First-principles data

We ran DFT-HSE06 on Hg2STe4Zn3 [No. 160] and found that its electron effective mass is 0.07 electron masses.
When Cu5W [No. 189] is calculated with r²SCAN+SOC, the density of states within about 0.2 eV of the Fermi level is 0.375 states/eV per atom.
When Ti5AlC2 [P-6m2] is calculated with DFT-r2SCAN, the volume is 14.0 Å³ per atom.
We ran DFT-PBEsol on AlIn4P5 [No. 160] and found that its electron effective mass is 0.08 electron masses.
We ran optPBE-vdW on AsCuZn [No. 63] and found that its volume is 17.2 Å³ per atom.
When AlBP2 [P-4m2] (+1% biaxial strain in the (001) plane, other dimensions held) is calculated with DFT-HSE06, the theoretical band gap is 1.53 eV.
When AsB3N2 [No. 21] is calculated with evGW@r²SCAN, the theoretical band gap is 1.98 eV.
When LuPd2Sn [Fm-3m] (+0.75% shear strain between [001] and [110]) is calculated with DFT-HSE06 (remark: without LO-TO splitting), the highest zone-center phonon is 136 cm⁻¹.